Simulation summary

According to DFT (r2SCAN), Zr3Ti2Bi3 (P63/mcm) has a formation energy of -0.32 eV/atom.